Crystal & Space group & Case & Theory & Remark & Result \\
\hline
amorphous ternary oxide containing gallium and zinc in a mole ratio of 5 to 1 & - & O atom (bonded to 3 Ga; to 4 Ga without the defect; 2.88 Å from the defect) at an O vacancy with one H 3.9 Å away (charge -1; as H on metal; the missing O was bonded to 2 Ga and 2 Zn; the metals nearest to the vacant site are Ga at 1.4 Å, Ga at 1.7 Å, Ga at 2.1 Å, Ga at 3.0 Å and Ga at 3.6 Å) & HSE06 on r2SCAN geometries & such values missed their lab check; a learned potential made the glass; metals trap two of the electrons & nuclear quadrupole coupling constant C_Q of ¹⁷O 4.79 MHz \\
B-doped silica glass with B/Si = 4/15 (simulated as Si$_{30}$B$_{8}$O$_{72}$) & - & one NH3 molecule, at one cell's lowest site, centred 2.13 Å from the nearest atom of the undisturbed glass, closest contact N to B 1.64 Å & rev-vdW-DF2 on r2SCAN+rVV10 geometries & not checked against measurements; the glass is a bond-switching model & energy of solution from the gas phase (negative if energetically favourable) -1.02 eV \\
sapphire (Al$_{2}$O$_{3}$) & - & cobalt interstitial, charge 0, spin 1/2, about C1 symmetry, nucleus: Al with 5 O at 1.83 to 1.99 Å, 2.38 Å from the atom with the most spin & r2SCAN on HSE06 geometries & this charge is never the stable one & quadrupole coupling constant C$_{Q}$(²⁷Al) 4.96 MHz; Voronoi atomic spin population ρ -0.018 electrons \\
baddeleyite-type HfO$_{2}$ & - & silicon on the hafnium site complexed with tungsten on the hafnium site, charge 0, spin 1, about C1 symmetry, nucleus: Hf with 7 O at 2.07 to 2.30 Å, 3.33 Å from the atom with the most spin & r2SCAN on HSE06 geometries & hardly checked against measurements for such a metal; the isotropic part lacks core polarization & ¹⁷⁷Hf isotropic hyperfine parameter a$_{iso}$ 13.4 MHz; ¹⁷⁷Hf anisotropic hyperfine parameter b (A∥ = a + 2b) 0.42 MHz \\
InAs (F-43m) at a substitutional Al doping level of 2.8×10²⁰ cm⁻³ (In-site dopant fraction x = 1.56%) & - & periodic array of neutral dopants, at the undoped r2SCAN+rVV10 lattice, no spin-orbit coupling & r2SCAN meta-GGA & the same calculation in HSE06 missed its lab check & calculated energy gap change due to doping, between the band edges of host character 0.015 eV \\
β-Si$_{3}$N$_{4}$(0001) with respective NH$_{2}$ and NH surface densities of 6.0 and 6.0 nm⁻² & - & reaction B-N-H* + AlMe3 → B-N-AlMe2* + CH4 (next cycle's ligand exchange; following N-H* + BCl3 → N-BCl2* + HCl and then N-BCl2* + NH3 → N-BCl(NH2)* + HCl and then N-BCl(NH2)* + NH3 → N-B(NH2)2* + HCl; the grafted B is bonded to one NH of the surface), 1.50 nm² cell & r2SCAN+rVV10 & - & d_Al–N (newly formed bond, final state) 1.84 Å \\
SiH$_{3}$N(CH$_{3}$)$_{2}$(ads) → N(CH$_{3}$)$_{2}$(ads) + SiH$_{3}$(ads) on the Si-terminated (10$\bar{1}$2) surface of NbSi$_{2}$ at a CH$_{3}$O precoverage of 3.9 nm⁻² & - & 1.53 nm² cell & harmonic transition-state theory on optB88-vdW//rev-vdW-DF2 & the same calculation in rev-vdW-DF2 missed its lab check on clean surfaces' barriers; an adsorbed state may be short-lived; only an estimate, as no saddle converged; may be too fast, as any rise to the separated fragments isn't counted; further bonds break past the saddle & lg(k$_{fwd}$/s⁻¹) at 200 °C 10.1; lg(k$_{fwd}$/s⁻¹) at 300 °C 10.6; lg(k$_{fwd}$/s⁻¹) at 400 °C 10.9 \\
wz-BeO with a cation-site Zn concentration of 4.17% & - & stress-free, one quasi-random Be46Zn2O48 cell, uniform polarization reversal through the layered hexagonal structure & r2SCAN meta-GGA & the same calculation in r2SCAN+rVV10 missed its lab check; real films switch at far lower fields & E$_{c}$,int from the path's maximum slope, forward direction 52.0 MV/cm; intrinsic switching field from the maximum slope of the energy path, backward 51.2 MV/cm \\
α-CaF$_{2}$ & - & hydrogen interstitial, charge +1, D2h symmetry, local vibrational mode: the highest of 3, an asymmetric F-H-F stretch & HSE06 at r2SCAN's lattice & rough, as the stretch pulls hard on its neighbours & harmonic frequency 1697 1/cm \\
GaN & - & manganese on the gallium site complexed with a vacant gallium site, charge -2, spin 3/2, about Cs symmetry, nucleus: Ga with 4 N at 1.85 to 1.98 Å, 3.17 Å from the atom with the most spin, mean of 2 alike & DD-PBE0 on HSE06 geometries & may be spin-contaminated; the isotropic part lacks core polarization & ⁶⁹Ga isotropic hyperfine coupling 21.7 MHz; b(⁶⁹Ga) (axial hf term, A∥ = a + 2b) 1.41 MHz \\
HfSiO4 & I41/amd & P on Si's site next to P on Si's site, charge -1, spin 1/2, about C1 symmetry, nucleus: O with 1 P at 1.72 Å and 2 Hf at 2.11 to 2.12 Å, 1.72 Å from the atom with the most spin, the lower in isotropic coupling's size of 2 such & r2SCAN on HSE06 geometries & this charge is never the stable one & ¹⁷O nuclear quadrupole coupling e²Qq/h -3.72 MHz; Voronoi atomic spin population ρ 0.092 electrons \\
amorphous Si$_{40}$O$_{70}$ cell representing SiOₓ at x = 1.75 & - & one HF molecule, at one cell's lowest site, centred 2.57 Å from the nearest atom of the undisturbed glass, closest contact H to O 1.64 Å & r2SCAN on r2SCAN+rVV10 geometries & not checked against measurements; the glass is a bond-switching model & energy of solution from the gas phase (negative if energetically favourable) -0.42 eV \\
AlN & - & germanium on the aluminum site complexed with a vacant nitrogen site, charge +1, spin 1/2, about Cs symmetry, nucleus: Ge with 3 N at 1.93 Å, part of the defect and with the most spin & PBEsol on HSE06 geometries & - & ⁷³Ge NQCC (eQV_zz/h) 30.5 MHz; Voronoi atomic spin population ρ 0.214 electrons \\
4H-CSi & No. 186 & vanadium on the silicon site complexed with a vacant carbon site, in its lowest form at each charge & HSE06 hybrid DFT & not checked against measurements & relaxation volume at charge +1, Fermi level at the top of the valence band 0.3 Å³; relaxation volume for q = +1, E$_{F}$ at the CBM 0.7 Å³; dΔE_f/dε for (001) in-plane biaxial strain (positive in tension), q = +1, ε$_{F}$ = 0 at the VBM -63 meV/%; ∂E$_{form}$/∂ε for [100] uniaxial loading with free lateral relaxation, tensile strain positive, charge +1, Fermi energy at the VBM -25 meV/% \\
CdTe & F-43m & in tension along [221], other stresses relaxed & DFT (PBEsol) & the same calculation in r2SCAN missed its lab check & ideal tensile strength (first maximum of the true stress) 5.83 GPa \\
*CHC(O)CHC(O)O + *O → *CC(O)CHC(O)O + *OH on Rh(100) & - & - & rev-vdW-DF2 & not checked against measurements & energy of reaction with all species adsorbed separately -0.06 eV \\